{"formula": "BeZn3S4", "sg": "P3m1, no. 156", "case": "P replacing S (site 2 of 4), 1 in 16", "xc": "PBEsol", "substitution energy [eV]": 2.7}
{"formula": "Sr4H4BrCl3", "sg": "I4mm, no. 107", "xc": "PBE", "static dielectric constant": 10}
{"formula": "YAuH2O4", "sg": "Pm, no. 6", "xc": "MACE-MPA-0 (machine-learned potential)", "highest zone-centre vibration of the computed cell [cm⁻¹]": 2568}
{"formula": "CsRb3As4O8", "sg": "Pm", "xc": "r²SCAN", "formation energy [eV per atom]": -1.7}
{"formula": "CdHgZnS3", "sg": "Imm2", "case": "(010) surface, 7.9 Å film", "xc": "PBE0@PBE", "calculated smallest direct gap [eV]": 3.011}
{"formula": "ordered Hf0.5Ti0.5Te2", "sg": "P-3m1, no. 164", "case": "neutral antisite Ti on the Te sublattice (next to 3 Hf), 24-atom cell", "xc": "PBEsol", "density of states within about 0.4 eV of the Fermi level [states/eV per atom]": 0.599}
{"formula": "hexagonal CdTe", "sg": "P63mc, no. 186", "case": "(10-10) facet, 11.9 Å film", "xc": "LDA", "ionization energy [eV]": 5.4, "lab value": "CdTe (phase not stated): ionisation energy = 5.78 eV (p-type, quoted as hole affinity)"}
{"formula": "ZrO2", "case": "(010) film, about 10 Å thick, with S for the outermost O", "xc": "LDA", "ionization energy [eV]": 7.2}
{"formula": "Be3Mg", "sg": "P-6m2, no. 187", "xc": "r²SCAN", "calculated band gap [eV]": 0.0}
{"formula": "hafnon (HfSiO4)", "xc": "HSE06@PBE", "calculated widest gap near the Fermi level [eV]": 7.344, "calculated gap between filled and empty levels [eV]": 7.344, "lab value": "HfSiO4 (amorphous): band gap = 6.0 eV"}
{"formula": "ordered Ta0.5Nb0.5As0.5P0.5", "sg": "Imm2, no. 44", "case": "neutral Ta vacancy defect, 36-atom cell", "xc": "r²SCAN", "mean outward shift of the defect site's first shell of neighbours [Å]": -0.013, "largest shift of a host atom [Å]": 0.091}
{"formula": "BeVMn", "sg": "Ama2, no. 40", "xc": "PBEsol", "density of states within about 0.4 eV of the Fermi level [states/eV per atom]": 0.842}